HSE predicts that Co interstitial migration in cubic CaF2 (path: the lowest for long-range travel, charge +1) (remark: the supercell may bias an open shell's anisotropy; not checked against measurements) has a lowest principal value of the elastic dipole difference, saddle point minus orientation-averaged ground state (positive = expansive) of 1.0 eV, an intermediate principal component of the activation elastic dipole, saddle point minus orientation-averaged ground state (positive if it expands the crystal) of 8.6 eV and a highest principal value of the activation elastic dipole tensor (saddle point minus orientation-averaged ground state, positive for expansion) of 14.3 eV.

PBEsol on HSE06 geometries gives Re on C's site in C in Fd-3m (charge +1, spin 1, about Td symmetry, nucleus: Re with 12 C at 1.85 to 2.59 Å, part of the defect and with the most spin) (remark: transition-metal guests' couplings missed their lab check; the orbital term is left out, and may be large) an anisotropic ¹⁸⁷Re hyperfine constant b (A∥ = a + 2b) of 0.00 MHz.

HSE06-D3(BJ)//r²SCAN+rVV10 gives the etch reaction NiF2(s) + 2 pyridine(g) → NiF2(py)2(g) (py = pyridine) of bulk NiF2 in P42/mnm (remark: only r2SCAN+rVV10 has a lab check's verdict; a structure isn't fully relaxed; another spin state is close in energy) an overall reaction energy per removed atom of 0.73 eV.

r²SCAN gives a Zn atom (bonded to 4 O; 2.52 Å from the defect) at interstitial H (charge -1; as a hydroxyl; nearest metals Zn at 2.4 Å, Zn at 2.5 Å, Ga at 2.6 Å, Ga at 2.7 Å and Zn at 2.7 Å) in amorphous GaZnO_x (Ga/Zn = 1/1) (remark: not checked against measurements; a learned potential made the glass; metals trap two of the electrons; includes a lasting rearrangement of the glass; without the cell's charged background, about 0.2 eV higher per unit of positive charge; with the core hole its sign may differ) an initial-state Zn 1s core-level binding energy shift relative to the Zn average in the defect-free film of -0.13 eV and an initial-state Zn 1s core-level binding energy shift relative to the same atom in the defect-free structure of -0.36 eV.

r²SCAN+rVV10//rev-vdW-DF2 gives Co(Me-amd)2 adsorbed on Si-terminated CoSi2(111) precovered with 2.7 N(CH3)2 per nm² (1.49 nm² cell, Me-amd: N,N'-dimethylacetamidinate) (remark: the same calculation in rev-vdW-DF2 missed its lab check on clean surfaces; an adsorbed state may be short-lived; may be bound too weakly, as this method favours another spin) an adsorption energy E_ads (negative = bound) of -3.11 eV and a ΔE_ads relative to the clean surface (positive = weaker adsorption) of 1.10 eV.

RPBE ΔSCF on r²SCAN+rVV10 geometries gives a C atom (in CH3; bonded to 3 H, and to Al of the surface) of the adsorbed product of the step OMe* → O* + CH3* (earlier: OMe is adsorbed alone) on bare Al(111) (coverage 0.91 per nm²) (remark: its lab check passed, but had no case like this; the product may have lower forms) a binding energy of the C 1s photoemission line (zero at the Fermi level, calibrated using one measured line) of 283.39 eV.

DFT-LDA predicts that a SnS-type single-layer SiGeSeTe (top sublayer Si + Se, bottom sublayer Ge + Te) (polar shift rotated to zigzag, polar-phase lattice parameters) (remark: not checked against measurements; the gap closes away from the polar form, so it's sensitive to the k-mesh; the gap closes, so it's sensitive to the k-mesh) has an E_tot w.r.t. the polar form of 67.89 meV per 4-atom cell.

GGA-PBEsol gives a defect pair of Fe at the Sc position and a Sc vacancy (Fe(Sc)–V(Sc)) in cubic Sc2O3 in #206 (in the lowest-energy configuration along its migration path) (remark: a rival form or path lies close; not checked against measurements) a relaxation volume for q = -3, EF at the VBM of 6.1 Å3 and a V_rel (q = -3, EF = CBM) of 3.2 Å3.

r²SCAN on r²SCAN+rVV10 geometries gives one NH3 molecule in amorphous-phase GeSe2 (single-cell bottleneck, center-to-nearest-atom distance 2.15 Å in the pristine glass, closest approach 2.62 Å between H and Se) (remark: not checked against measurements; a learned potential made the glass; one of the path's saddles is unconfirmed, so the barrier may be too low; a lower path may be missing) an activation energy for permeation, from the gas phase to the top of the easiest path through the glass of 0.47 eV and a diffusion barrier (highest point on the lowest-barrier path through the glass, relative to the lowest-energy site) of 1.33 eV.

r²SCAN predicts that an In atom (with a share of the trapped electrons; neighbours O at 2.21, 2.23, 2.27 and 2.42 Å; nearest metal Zn at 2.75 Å; 1.99 Å from the defect) at an O vacancy holding one H (charge -1; as H on metal; the missing O was bonded to 1 In and 3 Zn; nearest metals Zn at 1.3 Å, In at 2.0 Å, Zn at 2.1 Å, Zn at 2.3 Å and Zn at 3.1 Å) in amorphous In-Zn oxide (In:Zn = 1:3) (remark: not checked against measurements; a learned potential made the glass; it may ionize in a larger cell; metals trap two of the electrons, and in HSE06 such forms are almost never as stable as charge +1; without the cell's charged background, about 0.2 eV higher per unit of positive charge; with the core hole its sign may differ) has an initial-state In 1s core-level binding energy shift relative to the In average in the defect-free film of 0.35 eV and an initial-state In 1s core-level binding energy shift relative to the same atom in the defect-free structure of 0.16 eV.

LAK on r²SCAN geometries gives an O atom (bonded to 3 Ga at 1.86 to 1.89 Å) in Ga2O3 with an amorphous structure (defect-free quenched configuration #8) (remark: such values missed their lab check; a learned potential made the glass) a ¹⁷O quadrupole coupling C_Q (eQV_zz/h) of 5.31 MHz.

HSE predicts that Ba at the Zn position (Ba(Zn)) in zinc blende ZnSe has a nearest-neighbor Ba-Se distance (charge state +2) of 3.11 Å, a magnitude of the Ba displacement from its lattice site for defect charge +2 of 1.20 Å, a nearest-neighbor Ba-Se distance (charge state +1) of 2.94 Å, a magnitude of the Ba displacement from its lattice site for defect charge +1 of 1.03 Å, a nearest-neighbor Ba-Se distance (charge state 0) of 2.89 Å and a magnitude of the Ba displacement from its lattice site for defect charge 0 of 1.00 Å.